CaLuSe2 [R-3m] by DFT-HSE06 => average DOS within approximately ±0.2 eV of the Fermi level 0.299 states/eV per atom, average v$_{F}$ 7.563 10⁵ m/s
CaZnIn [C2/m] by N12 => average DOS within approximately ±0.2 eV of the Fermi level 0.410 states/eV per atom